DFT results

When Ba incorporated on the Cs sublattice (site 2 of 2) in Sn2Cs2O3 in R-3m, rhombohedral (6.25% Ba doping) is calculated with DFT (r2SCAN), the unit cell dimension a is 6.209 Å, the lattice parameter c is 16.16 Å, the mean dopant–neighbour distance over the 6 closest atoms is 2.907 Å and the relative change in volume per atom is -2.146 %.
We ran DFT (r2SCAN) on S incorporated on the P sublattice (8-fold site) in Pd4Zr3P4 in Immm, orthorhombic (site fraction 1/12) and found that its unit cell dimension a is 3.634 Å, its unit cell dimension b is 7.497 Å, its lattice parameter c is 12.96 Å, its mean dopant–neighbour distance over the 2 closest atoms is 2.422 Å and its relative change in volume per atom is 0.282 %.
We ran DFT (PBEsol) on Mo incorporated on the Cr sublattice in Al5Cr in C2/c, monoclinic (site fraction 1/6) and found that its unit cell dimension a is 8.397 Å, its unit cell dimension b is 4.847 Å, its lattice parameter c is 9.041 Å, its mean dopant–neighbour distance over the 12 closest atoms is 2.759 Å and its relative change in volume per atom is 0.903 %.
When Mo substituting for Nb in Nb2C in Pbcn (1 in 16) is calculated with DFT (r2SCAN), the unit cell dimension a is 4.939 Å, the unit cell dimension b is 6.254 Å, the lattice parameter c is 5.408 Å, the mean dopant–neighbour distance over the 3 closest atoms is 2.151 Å and the relative change in volume per atom is -0.849 %.
When Si substituting for N in KNCO in R3m (1 in 16) is calculated with DFT (PBEsol), the unit cell dimension a is 4.181 Å, the lattice parameter c is 15.90 Å, the avg. dopant–NN distance is 1.719 Å and the relative change in volume per atom is 2.561 %.
When Ru incorporated on the Zn sublattice in chalcopyrite-type ZnSiP2 (site fraction 1/8) is calculated with DFT (r2SCAN), the unit cell dimension a is 5.389 Å, the lattice parameter c is 10.37 Å, the mean dopant–neighbour distance over the 4 closest atoms is 2.268 Å and the relative change in volume per atom is -0.478 %.
When Ag incorporated on the Cd sublattice in stannite-type CdCu2SiTe4 (site fraction 1/4) is calculated with DFT (r2SCAN), the unit cell dimension a is 6.156 Å, the lattice parameter c is 11.74 Å, the mean dopant–neighbour distance over the 4 closest atoms is 2.775 Å and the relative change in volume per atom is -0.955 %.
We ran DFT (r2SCAN) on Hf3Ni4Ge2Si2 in C2/m and found that its unit cell dimension a is 7.464 Å, its unit cell dimension b is 12.72 Å and its lattice parameter c is 3.846 Å.
When Pt12InSn3 in P4/mmm is calculated with DFT (r2SCAN), the unit cell dimension a is 4.023 Å and the lattice parameter c is 16.07 Å.
When Ni3Zr2Hf2As8 in P-4m2, tetragonal is calculated with DFT (r2SCAN), the unit cell dimension a is 3.803 Å and the lattice parameter c is 17.50 Å.
We ran hybrid DFT (HSE06) on Zn3BeS2Te2 in Pm and found that its unit cell dimension a is 6.911 Å, its unit cell dimension b is 4.003 Å, its lattice parameter c is 6.965 Å, its ρ_calc is 4.803 g/cm³, its average nearest-neighbor distance ⟨dNN⟩ is 2.313 Å and its average bond length from Zn to its 4 closest atoms is 2.488 Å.
We ran DFT (r2SCAN) on ZnMg2N2 in C2/m, monoclinic and found that its unit cell dimension a is 11.13 Å, its unit cell dimension b is 3.872 Å and its lattice parameter c is 7.378 Å.
We ran DFT (r2SCAN) on Pb substituting for In in InAlP2 in P-4m2 (25% Pb) and found that its unit cell dimension a is 4.034 Å, its lattice parameter c is 5.770 Å, its mean dopant–neighbour distance over the 4 closest atoms is 2.670 Å and its relative change in volume per atom is 2.449 %.
We ran DFT (r2SCAN) on Cl substituting for S in CsCu3S2 in P-3m1 (1 in 12) and found that its unit cell dimension a is 5.305 Å, its lattice parameter c is 6.753 Å, its mean dopant–neighbour distance over the 3 closest atoms is 2.530 Å and its relative change in volume per atom is 0.505 %.
We ran hybrid DFT (HSE06) on Au substituting for Cu in delafossite ScCuO2 in R-3m (25% Au) and found that its unit cell dimension a is 3.228 Å, its lattice parameter c is 17.36 Å, its mean dopant–neighbour distance over the 2 closest atoms is 1.971 Å and its relative change in volume per atom is 2.136 %.
We ran DFT (r2SCAN) on Ti2C in P-3m1, trigonal and found that its unit cell dimension a is 3.059 Å, its lattice parameter c is 4.915 Å, its ρ_calc is 4.491 g/cm³, its average nearest-neighbor distance ⟨dNN⟩ is 2.113 Å and its separation of the closest pair of atoms is 2.113 Å.
We ran DFT (PBEsol) on Sr incorporated on the Ti sublattice in rhombohedral TiBaO3 (site fraction 1/7) and found that its unit cell dimension a is 5.754 Å, its lattice parameter c is 7.086 Å, its mean dopant–neighbour distance over the 6 closest atoms is 2.319 Å and its relative change in volume per atom is 6.694 %.
When Ga2In3N5 in Cm, monoclinic is calculated with DFT (r2SCAN), the unit cell dimension a is 5.879 Å, the unit cell dimension b is 3.395 Å and the lattice parameter c is 14.11 Å.
When Cr incorporated on the Ag sublattice in SnZnAg2S4 in I-42m, tetragonal (10% Cr doping) is calculated with DFT (r2SCAN), the unit cell dimension a is 5.492 Å, the lattice parameter c is 12.13 Å, the mean dopant–neighbour distance over the 4 closest atoms is 2.440 Å and the relative change in volume per atom is -0.216 %.
When Ir4Zn5 in I4/mmm is calculated with DFT (r2SCAN), the unit cell dimension a is 7.976 Å, the lattice parameter c is 3.892 Å, the ρ_calc is 14.70 g/cm³, the average nearest-neighbor distance ⟨dNN⟩ is 2.637 Å and the separation of the closest pair of atoms is 2.637 Å.
When Ca incorporated on the K sublattice in Pb2In2KCs in P4mm, tetragonal (site fraction 1/4) is calculated with DFT (r2SCAN), the unit cell dimension a is 4.997 Å, the lattice parameter c is 9.285 Å, the mean dopant–neighbour distance over the 8 closest atoms is 3.352 Å and the relative change in volume per atom is 0.320 %.
When F incorporated on the S sublattice in Ti4C2SSe in P-6m2, hexagonal (site fraction 1/4) is calculated with DFT (r2SCAN), the unit cell dimension a is 3.226 Å, the lattice parameter c is 11.40 Å, the mean dopant–neighbour distance over the 6 closest atoms is 2.540 Å and the relative change in volume per atom is -0.712 %.
We ran DFT (r2SCAN) on Ge incorporated on the Si sublattice in Al6CoSi2 in P31m, trigonal (site fraction 1/12) and found that its unit cell dimension a is 6.561 Å, its lattice parameter c is 3.656 Å, its mean dopant–neighbour distance over the 9 closest atoms is 2.715 Å and its relative change in volume per atom is 0.337 %.
When CsCaI3 in Cmcm is calculated with hybrid DFT (HSE06), the unit cell dimension a is 4.687 Å, the unit cell dimension b is 16.16 Å and the lattice parameter c is 12.04 Å.
When InZn2Hf3 in P4/mmm, tetragonal is calculated with DFT (PBEsol), the unit cell dimension a is 3.009 Å, the lattice parameter c is 12.22 Å, the ρ_calc is 11.72 g/cm³, the average nearest-neighbor distance ⟨dNN⟩ is 2.867 Å and the average bond length from In to its 12 closest atoms is 3.102 Å.
We ran DFT (r2SCAN) on Ga2Mn2YC in P4/mmm, tetragonal and found that its unit cell dimension a is 4.027 Å and its lattice parameter c is 5.536 Å.
We ran DFT (r2SCAN) on Zn2HgSeTe2 in P3m1, trigonal and found that its unit cell dimension a is 4.328 Å and its lattice parameter c is 21.26 Å.
When Sr incorporated on the Rb sublattice (site 3 of 3) in Sn2Zn2KRb3 in Pm, monoclinic (site fraction 1/12) is calculated with DFT (r2SCAN), the unit cell dimension a is 6.956 Å, the unit cell dimension b is 6.332 Å, the lattice parameter c is 7.056 Å, the mean dopant–neighbour distance over the 15 closest atoms is 4.048 Å and the relative change in volume per atom is -2.915 %.
When As substituting for Ni in L12 MnNi3 in Pm-3m (1 in 24) is calculated with DFT (r2SCAN), the unit cell dimension a is 3.562 Å, the mean dopant–neighbour distance over the 12 closest atoms is 2.550 Å and the relative change in volume per atom is 1.171 %.
We ran DFT (r2SCAN) on Ni5Ba6O15 in R32, rhombohedral and found that its unit cell dimension a is 9.929 Å and its lattice parameter c is 12.74 Å. Measurements on it find a = 9.889, c = 12.867 Å.
When P incorporated on the S sublattice in CoAsS in P213, cubic (12.5% P doping) is calculated with DFT (r2SCAN), the unit cell dimension a is 5.558 Å, the mean dopant–neighbour distance over the 4 closest atoms is 2.275 Å and the relative change in volume per atom is 0.043 %.
We ran DFT (PBEsol) on stannite-type SnHgCu2S4 and found that its unit cell dimension a is 5.538 Å and its lattice parameter c is 10.86 Å. When it is measured, a = 5.58 Å (tetragonal).